{"compound": "aqueous [Au(SO4)(OH)(H2O)2] complex", "system": "square planar, singlet, ligand bound by 1 sulfuryl O; ligand, in any protonation state: sulfate", "method": "ωB97M-V/SMD//B3LYP-D4 with no outer waters", "bond order (Wiberg) between Au and the ligand sulfuryl O": 0.50, "Au–OH Wiberg bond index": 0.59, "minimum gold–water Wiberg bond index": 0.29, "maximum Au–OH₂ Wiberg bond index": 0.30}